Compound  Space group  System  Functional  Remark  Result
Mn2FeSi  F-43m  -  OFR2  doubtful  mean atomic volume 10.6 Å³/atom
AgAl3InRu2  Amm2, #38  (001) in-plane biaxial strain of +3.6%, no out-of-plane cell relaxation  PET-OMat-S (machine-learned potential)  -  E(ε) − E(0) 32.85 meV atom⁻¹; mean in-plane normal stress in the tension-positive convention 8.409 GPa
AsF4Rb  C2, #5  -  r2SCAN  -  formation energy -2.58 eV/atom
AlB3NP3  Pm, #6  -  r2SCAN  -  mean density of states in a window of roughly ±0.2 eV centred on EF 0.063 states/eV per atom